First-principles data

GGA-PBEsol predicts that MgZnSn2O6 [Cm] (remark: doubtful) has a directionally averaged hole effective mass (harmonic mean) of 3.342 m_0.

r²SCAN predicts that MgHg2Te3 [I-4m2] (uniaxial [110] strain of -2.4%, laterally clamped) has an E(ε) − E(0) of 3.269 meV/atom and a stress along the uniaxial loading direction (positive for tension) of -1.252 GPa.